gas-phase ligand-exchange reaction SnH2(CH3)2 + SiH4 → SnH3(CH3) + SiH3CH3; transition-state theory with Eckart tunneling on r2SCAN-D4//ωB97X-D3(BJ) (remark: not checked against measurements); log10 of the high-pressure-limit rate constant (cm³ molecule⁻¹ s⁻¹) at 100 °C: -48.9; log10 of the high-pressure-limit rate constant (cm³ molecule⁻¹ s⁻¹) at 200 °C: -41.4; log10 of the high-pressure-limit rate constant (cm³ molecule⁻¹ s⁻¹) at 300 °C: -36.4; log10 of the high-pressure-limit rate constant (cm³ molecule⁻¹ s⁻¹) at 400 °C: -32.9
reaction CoCp(CO)2* → Co(CO)2* + (Cp)* on Si-terminated CoSi2(111) precovered with 6.1 Co per nm², 1.49 nm² surface supercell; rev-vdW-DF2 (remark: this method missed its lab check on clean surfaces' barriers; an adsorbed state may be short-lived; it may split as it lands; DFT didn't follow the whole path); forward activation barrier from the adsorbed reactant: 0.95 eV
monoclinic gallium oxide, V_Ga–Mg_Ga center, on the 4-fold O-coordinated Ga site (mean Ga–O 1.84 Å) and the 6-fold O-coordinated Ga site (mean Ga–O 2.00 Å), magnetic moment 1 μB in the +1 charge state and 2 μB in the 0 state, metastable configuration for charges +1 and 0; HISS (remark: the same atoms are lower as another defect; may be a broken-symmetry spin state; one charge is never the lowest (negative U); the pair isn't bound at some charges; this method missed its lab check); trap level Et − Ev (+1/0): 1.74 eV; trap depth Ec − Et (+1/0): 3.65 eV
a 4-layer stack of GaS in AbbA BccB CaaC BccB stacking, sites lettered from the bottom, anions in capitals; rev-vdW-DF2 (remark: not checked against measurements); E_VBM − E_vac (top side): -5.906 eV; E_CBM − E_vac (top side): -4.174 eV
MgO (Fm-3m), B on Mg's site next to a vacancy of O, charge 0, Cs symmetry, local vibrational mode: the highest of 2; HSE06 at r2SCAN's lattice (remark: its lab check passed, but had no case like this); harm. freq.: 813 1/cm
WSi2 (I4/mmm), dissolved Nb, rich limits set by the pure elements or spontaneous vacancies, ignoring other compounds; r2SCAN (remark: not checked against measurements; may not be converged with the cell's size; this route is in doubt); equilibrium interstitial diffusion activation energy Q in the W-rich limit, measured from its lowest-energy site: 10.25 eV; equilibrium interstitial diffusion activation energy Q in the Si-rich limit, measured from its lowest-energy site: 11.18 eV
HfZrO4 (Pc), Ga on Hf's site next to a vacancy of O, on the O site with 2 Hf + 1 Zr neighbours at a mean 2.11 Å, net spin 1 μB at charge -2 and 0 μB at charge -3; HISS (remark: it has rearranged away from the named sites; this method missed its lab check); trap level Et − Ev (-2/-3): 5.93 eV; trap depth Ec − Et (-2/-3): 0.56 eV
Si–O bond cleavage in Si(OH)2F-OSiH3 (a cluster model of SiO2) by F⁻ in aqueous solution, cluster-continuum, 1 added explicit waters, etchant at 1 M, addition–elimination via an adduct; ωB97M-V/SMD//B3LYP-D4 (remark: this method missed its lab check; with so few waters the separated reactants lie too high, so the etchant seems too reactive); free energy of the pre-reaction complex with respect to the isolated reactants at 25 °C: -24.2 kJ/mol; G(TS1) − G(separated reactants) for Si–F formation at 25 °C: -10.2 kJ/mol; Gibbs free energy change for forming the intermediate adduct from the separated reactants at 25 °C: -41.8 kJ/mol; G(TS2) − G(separated reactants) for Si–O bond breaking with H transfer at 25 °C: 22.3 kJ/mol; Gibbs energy ΔG of the post-reactive complex relative to the reactants at infinite separation (25 °C): -31.1 kJ/mol